Calculated properties

1. ZrMo2O6 (Pbcn, #60): r²SCAN calculated band gap Eg 0.0 eV
2. BaNi3Se4 (Cm, #8): r²SCAN calculated band gap Eg 0.6 eV
3. HgB3H2 (Fmmm, #69): HSE06 with spin-orbit coupling calculated band gap Eg 0.0 eV
4. W11O4N16 (Cm, #8): HSE calculated band gap Eg 0.9 eV
5. PtN2O7 (Pc, #7): r2SCAN+rVV10 calculated band gap Eg 1.9 eV
6. boric oxide (B2O3) (C2, #5): r2SCAN+rVV10 calculated band gap Eg 6.5 eV; vs measured: B2O3 (α, hexagonal, P3121): band gap = 9.0 eV
7. YZn2AlSe5 (R3m, #160): HSE calculated band gap Eg 1.1 eV
8. Sr4CoN3 (Cmmm, #65): r²SCAN calculated band gap Eg 0.3 eV
9. B2 rubidium fluoride: HSE calculated band gap Eg 8.4 eV; vs measured: RbF (Fm-3m): band gap = 10.4 eV
10. α-sodium aluminium hydride: HSE calculated band gap Eg 5.8 eV
11. NbCo2 (I4/mmm, #139): r2SCAN+rVV10 calculated band gap Eg 0.0 eV; vs measured: NbCo2 (MgCu2 type, Fd-3m): band gap = 0 eV (a metal, no gap)
12. VOs2 (I4_1/amd, #141): r²SCAN calculated band gap Eg 0.0 eV